Calculated properties

indium gallium nitride (InGaN2) [No. 33], (320)-oriented surface | r²SCAN | surface energy 1.7 J/m²
chromium hafnium oxide (CrHf15O32) [No. 1], (2-10)-oriented surface | r²SCAN (remark: may be polar) | surface energy 1.5 J/m²